{"formula": "amorphous In-Ga-Zn oxide (In:Ga:Zn = 1:1:4)", "case": "O atom (neighbours Zn at 2.02 Å (which has 5 O), Zn at 2.04 Å (4 O), In at 2.11 Å (4 O), Zn at 2.19 Å (6 O); 2.56 Å from the defect) at interstitial H (charge -1; as H on metal; nearest metals Zn at 1.7 Å, In at 1.8 Å, Zn at 2.6 Å, Ga at 3.2 Å and Zn at 3.2 Å)", "xc": "HSE06 ΔSCF on r2SCAN geometries", "remark": "not checked against measurements; a learned potential made the glass; usually not the lowest form at this charge; without the cell's charged background, about 0.2 eV higher per unit of positive charge", "ΔE_B(O 1s) with respect to the pristine-film O average [eV]": -1.09}
{"formula": "gas-phase reaction Al(CH3)2Cp → Al(CH2)Cp + CH4", "xc": "r2SCAN-D4//PBE0-D3(BJ)", "remark": "the same calculation in ωB97M-V missed its lab check on main-group barriers", "single-step activation enthalpy at 298 K [kJ mol⁻¹]": 289.3}
{"formula": "surface reaction SiH4* + Br* → SiH3* + HBr* on the Si-terminated (111) surface of C54 TiSi2", "xc": "optB88-vdW//rev-vdW-DF2", "remark": "the same calculation in rev-vdW-DF2 missed its lab check; a pose with a barely broken bond is lower", "activation barrier from reactants adsorbed at infinite separation [eV]": 1.08}
{"formula": "bare Ru(0001) slab", "case": "reaction C6H6N* + NH3 → aniline + NH2* at a full inhibitor layer of aniline (bound by aniline → C6H6N* + ½ H2; 1.9 per nm²), 1.57 nm² cell, gas at 10 Pa", "xc": "transition-state theory on r2SCAN+rVV10", "remark": "this method missed its lab check on layers' densities and losses", "lg(k_des/s⁻¹) for gaseous product desorption, T = 250 °C": -7.7, "log10 of the reactive sticking probability at 250 °C": -18.6}
{"formula": "Ga-doped wurtzite Al0.83Sc0.17N with Ga on 50% of cation sites", "case": "stress-free, one quasi-random Ga24Al16Sc8N48 cell, uniform polarization reversal through the layered hexagonal structure", "xc": "LDA", "remark": "the same calculation in r2SCAN+rVV10 missed its lab check; real films switch at far lower fields", "homogeneous-switching coercive field from the path's steepest slope, forward [MV/cm]": 27.5, "backward intrinsic coercive field (maximum-slope estimate from the switching path) [MV/cm]": 27.6}
{"formula": "NF3 on an a-InGaZnO4 surface with an OH density of 6.9 nm⁻²", "case": "coverage 0.86 per nm², reacted: split into NOF (with O from the surface, unbound), F (on Ga and Zn) and F (on Ga), 2 F-N bonds opened", "xc": "RPBE-D3//r2SCAN+rVV10", "remark": "not checked against measurements; one small patch, and a learned potential made the glass; the surface is metastable, as it has a lower form; other products may be lower", "energy change on reactive adsorption of the gas-phase molecule (negative if exothermic) [eV]": -4.38}
{"formula": "amorphous gallium zinc oxide (2:1 Ga:Zn) with one O replaced by N", "case": "at an O site originally bonded to Ga at 1.83 Å, Ga at 1.94 Å, Zn at 2.09 Å, Fermi level at the conduction band minimum, against ½N2 and ½O2", "xc": "HISS", "remark": "a learned potential made the glass; not checked against measurements, and a related check on crystals missed; a single hole may be bound too weakly; one site in one model", "defect formation energy, q = 0 [eV]": 5.04}
{"formula": "As in place of one Mo atom 1.2 Å below the Si-terminated hexagonal MoSi2(10-11) surface", "case": "As relaxes off the site", "xc": "rev-vdW-DF2", "remark": "a host atom moved far off its site; metastable, as the impurity lies lower away from the site", "height of the arsenic atom over the uppermost atoms of the pristine surface [angstrom]": 0.70, "distance of As from the ideal lattice position [angstrom]": 1.97, "nearest-neighbor As–Si distance [angstrom]": 2.41, "atoms-in-molecules (AIM) charge of arsenic [e]": -0.48, "maximum host-atom displacement Δr_max [angstrom]": 1.36}
{"formula": "Zr substituting for Mo adjacent to V_Se in free-standing monolayer 2H-MoSe2", "xc": "rev-vdW-DF2", "remark": "such values missed their lab check", "(-/2-) CTL above the VBM [eV]": 1.29, "(-/2-) CTL below the CBM [eV]": 0.20, "position of the -1/-2 defect transition level relative to E_vac [eV]": -4.24}
{"formula": "vacant O site at the 180° domain wall lying in the (010) plane of the polar o-phase (Pca2₁) of ZrO2", "case": "with the tetragonal pattern reversed and the polar layers in register, which is locally Pbca, charge +2, defect at (0.25, 0.75, 0.25) of the non-polar parent's cell, 3-fold O site, one defect per 54 Å² of wall, wall moving with oxygen crossing the cation plane", "xc": "PBEsol on r2SCAN+rVV10 geometries", "remark": "not checked against measurements", "pristine-wall migration barrier for the same area of wall [eV]": 0.650}
{"formula": "gas-phase dissociative electron attachment e⁻ + AlBr3(NCMe) → AlBr2(NCMe) + Br⁻", "case": "NCMe: acetonitrile", "xc": "r2SCAN-D4//ωB97X-D3(BJ)", "remark": "not checked against measurements", "thermochemical threshold at 0 K [eV]": 1.10}
{"formula": "bixbyite In2O3", "case": "substitutional Al impurity at the In site (Al_In), charge +1, spin 1/2, on the In site with 6 O at a mean 2.19 Å, about C2 symmetry, nucleus: In with 6 O at 2.13 to 2.25 Å, 4.21 Å from the atom with the most spin, mean of 2 alike", "xc": "HSE06", "remark": "the isotropic part lacks core polarization", "smallest-magnitude principal component of the indium-115 hyperfine interaction [MHz]": -7.94, "A(¹¹⁵In) principal value (second largest in magnitude) [MHz]": -8.67, "¹¹⁵In HFC tensor principal value of greatest magnitude [MHz]": -8.78}
{"formula": "first intermediate in the aqueous cleavage of the Si-F bond of Si(OSiH3)2(OH)-F (a cluster model of fluorinated SiO2) by water", "case": "3 further explicit waters, in pure water, associative path; at this point: adduct", "xc": "ωB97M-V/SMD//B3LYP-D4", "Si-F Wiberg bond order (bond to the leaving group)": 0.49, "IAO-derived charge of the silicon center [e]": 1.92, "IAO charge q(F) of the leaving atom [e]": -0.63}
{"formula": "β-Ga2O3", "sg": "C2/m", "case": "substitutional C impurity at the O site (C_O), on the O site with 3 Ga neighbours at a mean 1.91 Å, net spin 1 μB at charge +3 and 0 μB at charge +2, in a metastable form at charge +3", "xc": "HISS", "remark": "it has rearranged away from the named sites; one charge is never the lowest (negative U); such values missed their lab check", "emission bandwidth at 0 K for electron capture by a center of charge +3 [eV]": 0.62}
{"formula": "zinc-blende SiC", "case": "substitutional Ru impurity at the C site (Ru_C)", "xc": "r2SCAN with HSE06 band edges", "remark": "such peaks were too low in GaN", "vertical emission energy for radiative electron capture by the +2 state [eV]": 1.08}
{"formula": "IF5 adsorbed on α-cristobalite SiO2(101) with 4.9 single silanols per nm²", "case": "coverage 0.61 per nm², intact", "xc": "r2SCAN+rVV10", "E_def(surface) [eV]": 0.20, "molecular deformation energy on adsorption [eV]": 0.08, "E_int between the deformed adsorbate and surface [eV]": -1.00, "nonlocal vdW term of the adsorption energy [eV]": -0.22, "zero-point vibrational energy difference upon adsorption [eV]": 0.02, "highest harmonic vibrational frequency of the adsorbate [cm⁻¹]": 682}
{"formula": "wz-Al0.67Sc0.33N containing substitutional C and O at anion-site fractions of 4.17% and 4.17%, respectively", "case": "stress-free, one quasi-random Al32Sc16C2N44O2 cell, single domain", "xc": "r²SCAN", "remark": "not checked against measurements", "stiffness matrix element C11 [GPa]": 309, "stiffness matrix element C12 [GPa]": 152, "stiffness matrix element C13 [GPa]": 127, "stiffness matrix element C33 [GPa]": 214, "stiffness matrix element C44 [GPa]": 105}
{"formula": "Ge(001)-(2×1):H surface, apart from the reacting sites", "case": "reaction SnH3* → SnH* + H2(g) (elimination from an adsorbed fragment; the group's H leaves with one of its own H atoms) at the two atoms of one dimer (Ge-SnH3 and Ge-H), 2.56 nm² cell", "xc": "r2SCAN+rVV10", "remark": "not checked against measurements; the surface rearranged as it relaxed", "ΔE_rxn (separated products) [eV]": 0.55, "reaction energy to the adsorbed products, before desorption [eV]": 0.50, "energy cost of desorbing the gaseous product from the surface [eV]": 0.06}
{"formula": "a shorted capacitor of wurtzite AlN (0001) between Mo-ended MoN(0001) electrodes", "case": "8 cation planes thick, NiAs-type MoN strained to fit the film, abrupt single-domain model", "xc": "spin-polarized r2SCAN+rVV10 on geometries relaxed without spin", "remark": "the same calculation in HSE06 missed its lab check", "electron injection barrier at the electrode from which the polarization points away [eV]": 2.46, "electron Schottky barrier height with polarization pointing toward the interface [eV]": 3.11, "p-type Schottky barrier with polarisation pointing away from the interface [eV]": 2.48, "hole Schottky barrier height with polarization pointing toward the interface [eV]": 1.83}
{"formula": "inward diffusion of C at the Si-terminated tetragonal WSi2(112) surface", "case": "1.2 C atoms/nm², from its most stable site up to 2.15 Å deep to that 2.15 to 4.3 Å deep", "xc": "rev-vdW-DF2 + harmonic transition-state theory", "remark": "not checked against measurements; the saddle leads to a state with a displaced host atom", "log₁₀ rate constant (s⁻¹) at 200 °C": -3.8, "log₁₀ rate constant (s⁻¹) at 300 °C": -0.8, "log₁₀ rate constant (s⁻¹) at 400 °C": 1.3}
{"formula": "reactant complex for gas-phase oxidative addition of H2O to Ru(CO)4 to give RuH(OH)(CO)4", "case": "singlet", "xc": "ωB97X-D3(BJ)", "O-H internuclear distance for the bond broken in going from reactants to products [angstrom]": 0.96, "MBO(O–H) for the bond broken during the reaction": 0.98, "separation of the ruthenium and oxygen atoms between which the reaction forms a bond [angstrom]": 2.43, "bond order (Mayer) of the Ru–O bond formed on going from reactants to products": 0.21, "separation of the ruthenium and hydrogen atoms between which the reaction forms a bond [angstrom]": 2.92, "bond order (Mayer) of the Ru–H bond formed on going from reactants to products": 0.00}
{"formula": "rutile SnO2", "case": "substitutional As impurity at the Sn site (As_Sn), charge +1, no free-carrier scattering, 1e20 defects/cm³, averaged over directions", "xc": "HSE06 (partly with r2SCAN force constants) + T-matrix and Boltzmann transport", "remark": "the same calculation in r2SCAN missed its lab check on dopants that give free carriers", "lattice thermal conductivity κ_L at room temperature in the mass-only approximation for defect scattering [W/m·K]": 45.1}
{"formula": "unimolecular decomposition of CH2FCH2F(g) to CH2FCH2(g) and F(g)", "case": "parent molecule: 1,2-difluoroethane", "xc": "PBE0-D3(BJ)//ωB97X-D3(BJ)", "remark": "not checked against measurements", "energy required to break the bond at T = 0 K [eV]": 4.65}
{"formula": "Ca-substituted ZnO (P63mc, Zn-site dopant fraction 2.78%, dopant concentration 1.2×10²¹ cm⁻³)", "case": "periodic array of neutral dopants, at the undoped r2SCAN lattice, site symmetry 3m", "xc": "r²SCAN", "remark": "not checked against measurements", "average distance from Ca to its nearest neighbors [angstrom]": 2.186, "length of the shortest bond to calcium [angstrom]": 2.177, "longest Ca nearest-neighbor bond length [angstrom]": 2.211, "distance of Ca from the ideal lattice position [angstrom]": 0.03, "mean radius R_1 of the replaced atom's first coordination shell in the dopant-free host [angstrom]": 1.973}
{"formula": "RuAl(110) (clean surface)", "case": "surface Ru atom (bonded to 6 Al and 4 Ru, and to C and Si of the adsorbate; 0.3 Å above the adsorbate-free surface's top heavy atom) beside reacted SiMe3F (split into C2H6FSi (on Ru) and CH3 (on Ru)), coverage 1.00 per nm²", "xc": "PBEsol ΔSCF on r2SCAN+rVV10 geometries", "remark": "its lab check passed, but had no case like this; its calibration, in a metal, may not carry over; other products may be lower", "Ru 3d5/2 XPS peak position on a Fermi-referenced binding-energy scale calibrated with one measured line [eV]": 279.11}
{"formula": "antipolar Pbca HfO2 co-doped with 6.25% Al on the cation sublattice and 3.12% F on the anion sublattice", "case": "stress-free, one quasi-random Hf30Al2O62F2 cell", "xc": "r2SCAN+rVV10", "effective CN of F": 1.8, "mean bond length at F sites [angstrom]": 2.000}
{"formula": "polar orthorhombic (Pca21) ZrO2 with Si on 6.25% of the cation sites", "case": "(111) film at -2% biaxial strain, one quasi-random Zr30Si2O64 cell, single domain, axis 1 the long one and 3 along the polarization as counted from fluorite", "xc": "r²SCAN", "remark": "not checked against measurements; the polar phase is strongly distorted", "clamped-film piezoelectric coefficient d33,f along the film normal [pm/V]": -14.07}
{"formula": "N on O's site in amorphous In-Ga oxide (In:Ga = 2:1)", "case": "at an O site originally bonded to Ga at 1.83 Å, In at 2.11 Å, In at 2.19 Å", "xc": "HSE06", "remark": "a learned potential made the glass; not checked against measurements, and a related check on crystals missed; a single hole may be bound too weakly; one site in one model", "(+/0) CTL below the CBM [eV]": 0.91, "(0/-) CTL below the CBM [eV]": 0.35, "(+/0) CTL above the VBM [eV]": 1.61, "(0/-) CTL above the VBM [eV]": 2.17}
{"formula": "amorphous In-Ga-Zn oxide (In:Ga:Zn = 3:1:2)", "case": "O atom (neighbours Zn at 2.00 Å (which has 4 O), In at 2.15 Å (5 O), In at 2.19 Å (5 O), In at 2.20 Å (6 O)), defect-free, quenched sample 2", "xc": "LAK ΔSCF on r2SCAN geometries", "remark": "not checked against measurements; a learned potential made the glass", "ΔE_B(O 1s) with respect to the pristine-film O average [eV]": 0.39}
{"formula": "GaAs", "case": "vacancy on the Ga sublattice (V_Ga), charge 0, spin 3/2, about C3v symmetry", "xc": "HSE06", "summed spin population Σρ(As) [electrons]": 2.61, "summed spin population Σρ(Ga) [electrons]": 0.39}
{"formula": "polar orthorhombic (Pca21) ZrO2 with Te on 6.25% of the cation sites", "case": "stress-free, one quasi-random Zr30Te2O64 cell, uniform polarization reversal with oxygen crossing the cation planes, through Pbcm", "xc": "PBEsol", "remark": "the same calculation in r2SCAN+rVV10 missed its lab check; real films switch at far lower fields", "homogeneous-switching coercive field from the path's steepest slope, forward [MV/cm]": 15.7, "backward intrinsic coercive field (maximum-slope estimate from the switching path) [MV/cm]": 15.6}
{"formula": "corundum (Al2O3)", "case": "vacancy-F pair (V_Al–F_O), charge 0, spin 1, about C1 symmetry, nucleus: Al with 6 O at 1.84 to 2.00 Å, 1.87 Å from the atom with the most spin", "xc": "DD-PBE0 on HSE06 geometries", "remark": "the isotropic part lacks core polarization", "isotropic component of the aluminum-27 hyperfine interaction [MHz]": -10.3, "b(²⁷Al) = (A_∥ − A_iso)/2 [MHz]": 0.59}